When tetragonal MnFeCo2 [P4/mmm] is calculated with DFT-r2SCAN, the ΔEf is -0.20 eV/atom.